Computed values

m-hafnium oxide, Mg–Cu complex (Mg_{Hf}–Cu_{i}), charge +2, spin 1/2, about C1 symmetry, nucleus: Hf with 7 O at 2.06 to 2.18 Å, 2.17 Å from the atom with the most spin / DD-PBE0 on HSE06 geometries (remark: hardly checked against measurements for such a metal; the isotropic part lacks core polarization) / A_iso(¹⁷⁷Hf): -16.9 MHz / ¹⁷⁷Hf anisotropic hyperfine parameter b (A∥ = a + 2b): -0.70 MHz
HZO [#7], F–La complex (F_{O}–La_{Zr}), polar orthorhombic phase, Hf and Zr in alternate (001) planes, charge -1, spin 1/2, on the O site with 1 Hf and 2 Zr at a mean 2.11 Å, about C1 symmetry, nucleus: Hf with 7 O at 2.06 to 2.23 Å, 3.38 Å from the atom with the most spin / hybrid DFT (HSE06) (remark: hardly checked against measurements for such a metal; this charge is never the stable one; the isotropic part lacks core polarization) / A_iso(¹⁷⁷Hf): 25.2 MHz / ¹⁷⁷Hf anisotropic hyperfine parameter b (A∥ = a + 2b): -0.83 MHz
alpha-alumina [#167], Hf–Mg complex (Hf_{Al}–Mg_{Al}), charge +1, spin 1/2, about C1 symmetry, nucleus: Hf with 6 O at 1.97 to 2.14 Å, part of the defect, 4.34 Å from the atom with the most spin / r2SCAN on HSE06 geometries (remark: the isotropic part lacks core polarization) / A_iso(¹⁷⁷Hf): 0.36 MHz / ¹⁷⁷Hf anisotropic hyperfine parameter b (A∥ = a + 2b): 0.50 MHz
HfSiO4 [I41/amd], Al on Si's site next to Ti on Hf's site, charge +2, spin 3/2, about C1 symmetry, nucleus: Hf with 8 O at 2.05 to 2.31 Å, 4.05 Å from the atom with the most spin / hybrid DFT (HSE06) (remark: hardly checked against measurements for such a metal; the isotropic part lacks core polarization) / A_iso(¹⁷⁷Hf): -6.06 MHz / ¹⁷⁷Hf anisotropic hyperfine parameter b (A∥ = a + 2b): 0.21 MHz